r2SCAN meta-GGA predicts that Mg on Ni's site in Ni2Al3 (P-3m1) (rich limits set by the pure elements or spontaneous vacancies, ignoring other compounds) (remark: not checked against measurements) has a dissolution energy of Mg from bulk Mg (Ni-rich) of 2.71 eV and a dissolution energy of Mg from bulk Mg (Al-rich) of 1.11 eV.

DD-r2SCAN gives hafnium-site titanium adjacent to oxygen-site sulfur in baddeleyite-type HfO2 (lowest-energy configuration for each charge state) (remark: its two charges lie on unlike sites or axes; not checked against measurements) a (−/2−) charge transition level above the VBM of 5.64 eV, a ∂(ε(-1/-2) − E_VBM)/∂P of -5 meV/GPa and a d[EC − ε(-1/-2)]/dP of 13 meV/GPa.